| Crystal | Case | Theory | Remark | Result |
|---|---|---|---|---|
| rupture of the Ge–N bond of Ge(OH)3-NHGe(OH)3 (a molecular model of the oxidised surface of germanium nitride) by the OH⁻ anion in water | plus 3 explicit H2O, etchant conc. 1 M, proceeding associatively | r2SCAN-D4/SMD//B3LYP-D4 | this method missed its lab check | Gibbs energy of the third reaction intermediate (adduct) minus the summed Gibbs energies of the individual reactants at 25 °C -20.3 kJ/mol; G(product complex) − G(separated reactants) at 25 °C -48.1 kJ/mol |
| Hf(OiPr)4 adsorbed on amorphous SiO2 with 4.1 Si-CH3 per nm² | coverage 0.34 per nm², reacted: split into HfC9H21O3 (on O) and C3H7O (on Si), 1 Hf-O bond opened | r2SCAN+rVV10 | not checked against measurements; one small patch, and a learned potential made the glass; counts from the monomer, though the vapour can be largely dimers; other products may be lower | adsorption energy of the reacted state relative to the gas-phase molecule (negative if exothermic) -1.53 eV |